Calculated properties

| Crystal | Symmetry | System | Method | Result |
|---|---|---|---|---|
| Ba-Sr-Pt compound Ba₃SrPt₃ | R3̄ | (112̄0) surface, 9.3 Å thick | r²SCAN+SOC | DOS within ~0.2 eV of EF 0.514 states/eV per atom |
| PtIn2 | Fm-3m | (311) surface, 9.6 Å film | r2SCAN meta-GGA | DOS within ~0.2 eV of EF 0.519 states/eV per atom |
| Au-Al compound AuAl₂ | - | film with its surfaces parallel to the (311) planes, ~13 Å thick, outermost Al replaced by Ga | HISS+SOC | DOS within ~0.2 eV of EF 0.358 states/eV per atom |
| Mg-In-Ga compound Mg₇In₂Ga₂ | C2/m | (100) surface, 6.8 Å thick | DFT (PBEsol) | DOS within ~0.2 eV of EF 0.473 states/eV per atom |
| MnCo5Ga4 | P4/mmm | (110) surface, 4.0 Å film | r2SCAN meta-GGA | DOS within ~0.2 eV of EF 0.513 states/eV per atom; spin polarization ratio near the Fermi energy -22.23 %; highest spin moment of any atom 3.951 Bohr magnetons |
| cobalt titanium germanide (CoTi₂Ge₂) | P4/mbm | (100) surface, 6.1 Å thick | HSE06 hybrid DFT | DOS within ~0.2 eV of EF 0.694 states/eV per atom |
| Ti3Cu4Si2 | P-62m | (10-10) surface, 20.9 Å film | HISS | DOS within ~0.2 eV of EF 0.325 states/eV per atom |
| scandium manganese silicide (ScMnSi) | P4/nmm | (100) surface, 9.4 Å thick | TM | DOS within ~0.2 eV of EF 0.763 states/eV per atom; spin polarization ratio near the Fermi energy -18.57 %; highest spin moment of any atom 2.762 Bohr magnetons |
| Ti8Si | I4/mmm | (100) surface, 12.9 Å film | WC | DOS within ~0.2 eV of EF 1.263 states/eV per atom |
| Sc-Pt-Al compound ScPtAl | Pnma | (001) surface, 7.5 Å thick | optPBE-vdW | DOS within ~0.2 eV of EF 0.648 states/eV per atom |
| Au5Ga2Ge2 | C2/m | - | HSE06 hybrid DFT | DOS within ~0.2 eV of EF 0.324 states/eV per atom |
| Sc5NO5 | C2/m | (100) surface, 4.7 Å film | DFT (PBEsol) | DOS within ~0.2 eV of EF 0.511 states/eV per atom |
| BaPdInSn2 | - | (100) film, about 10 Å thick (on the ordered crystal's own axes) | DFT-LDA | DOS within ~0.2 eV of EF 0.594 states/eV per atom |
| yttrium ruthenium germanide (Y₃Ru₂Ge₄) | C2/m | (010) surface, 8.6 Å thick | N12 | DOS within ~0.2 eV of EF 0.696 states/eV per atom |
| In-Bi compound In₄Bi | C2/m | (010) surface, 4.7 Å thick | DFT (PBEsol) | DOS within ~0.2 eV of EF 0.373 states/eV per atom |
| hafnium tantalum carbide (Hf₂Ta₂C₃) | C2/m | (001) surface, 5.3 Å thick | r2SCAN meta-GGA | DOS within ~0.2 eV of EF 0.509 states/eV per atom |